Computed values

Within r2SCAN meta-GGA, orthorhombic Ga3Cu [Immm, #71] is found to have an elastic stiffness C11 of 124 GPa, an elastic stiffness C12 of 57.9 GPa, an elastic stiffness C13 of 57.1 GPa, an elastic stiffness C22 of 122 GPa, an elastic stiffness C23 of 62.8 GPa and an elastic stiffness C33 of 113 GPa.
Within r2SCAN meta-GGA, monoclinic Ru6WV5 [P2/m, #10] is found to have a N_3d(EF) of V in states/(eV·V atom) of 0.90, a N_5d(EF) of W in states/(eV·W atom) of 0.67 and a N_4d(EF) of Ru in states/(eV·Ru atom) of 0.42.
Within r2SCAN meta-GGA, orthorhombic AlNi2Y2 [Immm, #71] is found to have a principal component of the electric field gradient at the yttrium site of 4.58 ×10²¹ V/m², an Y-site field-gradient asymmetry parameter of 0.50, a principal component of the electric field gradient at the nickel site of 4.80 ×10²¹ V/m², a Ni-site field-gradient asymmetry parameter of 0.04, an absolute value of eQV_zz/h at the nickel nucleus of 18.8 MHz and a maximum nickel nuclear quadrupole resonance (NQR) frequency of 9.39 MHz.
monoclinic BiKO2 [C2/c, #15] was studied in r2SCAN meta-GGA, where its pressure coefficient of the band gap dE_g/dP equals -84.1 meV/GPa, its computed ∂Eg/∂(ln V) equals 2.31 eV, its computed hydrostatic deformation potential of the lowest direct gap (dE/d ln V) equals 2.31 eV and its bulk modulus (K) equals 27.5 GPa.
Within r2SCAN meta-GGA, tetragonal Ga10PdCe2 [I4/mmm, #139] is found to have a N_5d(EF) of Ce in states/(eV·Ce atom) of 0.27, a N_4f(EF) of Ce in states/(eV·Ce atom) of 0.42, a N_4d(EF) of Pd in states/(eV·Pd atom) of 0.095, a N_4s(EF) of Ga in states/(eV·Ga atom) of 0.054 and a N_4p(EF) of Ga in states/(eV·Ga atom) of 0.15.
triclinic C14H24N6Rb2 [P-1, #2] was studied in r²SCAN+rVV10, where its elastic stiffness C11 equals 27.9 GPa, its elastic stiffness C12 equals 13.0 GPa, its elastic stiffness C13 equals 7.2 GPa, its elastic stiffness C22 equals 33.7 GPa, its elastic stiffness C23 equals 4.6 GPa and its elastic stiffness C33 equals 34.1 GPa.
Within r²SCAN+rVV10, monoclinic C8H6CaO5 [P2_1/c, #14] is found to have an average partial charge on calcium by Bader partitioning of 1.67 e, an average partial charge on hydrogen by Bader partitioning of 0.26 e, an average partial charge on carbon by Bader partitioning of 0.41 e and an average partial charge on oxygen by Bader partitioning of -1.30 e.
Within r2SCAN meta-GGA, D03-type vanadium-gallium (remark: With all its spins parallel, the crystal lies 233 meV per spin above this order in r2SCAN, which is far less than in the model. So its spins don't follow the model, and none of these values can be relied on; may be wrong, to judge by measurements) is found to have a Néel transition temperature of 2350 K, a T_ord (mean field) of 2880 K, a θCW of -1300 K, a total magnon bandwidth W_mag of 1160 meV and a maximum magnon velocity of 270 km s⁻¹.
tetragonal Ir12MnCr3 [P4/mmm, #123] was studied in r2SCAN meta-GGA, where its N_3d(EF) of Cr in states/(eV·Cr atom) equals 0.60, its N_3d(EF) of Mn in states/(eV·Mn atom) equals 0.43 and its N_5d(EF) of Ir in states/(eV·Ir atom) equals 0.65.
Within r²SCAN+U, Li6VCl8 [Fm-3m] is found to have a bulk modulus B of 31 GPa.
tetragonal Cu2Bi2LaO4Te2 [I4/mmm, #139] was studied in r²SCAN+rVV10, where its width of the hyperbolic region equals 0.43 eV and its average interband ε₂ between 800 and 2500 nm equals 3.8.
orthorhombic In2CaSe4 [Cccm, #66] was studied in r²SCAN+rVV10 shifted to the HSE06 gap, where its computed optical absorption onset relative to Eg equals 0.23 eV, its direct absorption onset at α = 10 μm⁻¹ equals 3.12 eV, its direct-transition absorption coefficient α(589 nm) equals 0.00 per μm and its ideal solar conversion efficiency of a 0.5 micron thick PV cell without phonon-assisted absorption equals 8.1 %.
monoclinic PaRb2Sb2S6 [C2/m, #12] was studied in r²SCAN+rVV10, where its magnitude of the Pa spin magnetic moment with spin-orbit coupling equals 0.84 Bohr magnetons and its total spin moment M_spin with spin–orbit coupling (SOC) equals 0.92 μB per formula unit.
orthorhombic In2Zn9Sr3 [Immm, #71] was studied in r2SCAN meta-GGA, where its g(EF) equals 0.45 per eV per atom.
Within r²SCAN+rVV10, monoclinic AgTe2S [Cm, #8] is found to have a g(EF) of 0.32 per eV per atom.
Within r²SCAN+rVV10, Y2Ag2USe6 [P-1] is found to have a magnetization of 0.079 T.